First-principles data

HSE06 hybrid DFT predicts that orthorhombic TaNbSi (Fmmm, no. 69) has a calculated energy band gap of 0.00 eV. HSE06 hybrid DFT gives Ga3PN2 (Cmc21) (on the lattice of Ga3AsN2) an average nearest-neighbor distance ⟨d_NN⟩ of 2.055 Å and an average P-site bond length (4 nearest neighbors) of 2.355 Å. DFT-LDA predicts that Ir2SnGeTe8 (P-1) has a mean density of states in a window of roughly ±0.4 eV centred on E_F of 0.439 states/eV per atom. r2SCAN meta-GGA predicts that BiSb3O8 (C2) has a min. O–1NN distance of 1.977 Å and a distance from oxygen to the furthest atom in its first coordination sphere of 2.206 Å. r2SCAN meta-GGA predicts that cubic Sc₂CuPd (Fm-3m, no. 225) has a cell volume per atom of 17.5 A^3/atom. DFT-LDA predicts that Sn7Si (I-42m) has a cell volume per atom of 24.8 A^3/atom. HSE06 hybrid DFT gives TaWV2Ge2 (P4mm) a cell volume per atom of 14.7 A^3/atom. r2SCAN meta-GGA predicts that cubic Ta₃NbCo₄Ge₄ (P-43m, no. 215) (+1% axial strain along [110] at fixed cross-section) (remark: without LO-TO splitting) has a highest optical phonon frequency at Γ of 316 cm-1. HSE06+D3 gives monoclinic RuO₄ (ruthenium tetroxide) (C2/c, no. 15) (3 GPa) a distance from oxygen to the furthest atom in its first coordination sphere of 1.668 Å and a volumetric change of -15.91 %. HSE06 hybrid DFT predicts that orthorhombic Ga₃In₂P₄Sb (Imm2, no. 44) has a cell volume per atom of 24.0 A^3/atom. SevenNet-0 (machine-learned potential) predicts that Mg2Cd4S3Se3 (P3m1) (at 1.5 GPa) has a cell volume per atom of 26.2 A^3/atom. r2SCAN meta-GGA gives In3Ga2P4Sb (R3m) a lowest zone-center optical phonon frequency (negative if imaginary) of 29.87 cm-1.